When CsAuHgTe2 in Cmme is calculated with vdW-DF-cx, the calculated E_g (direct) is 1.245 eV.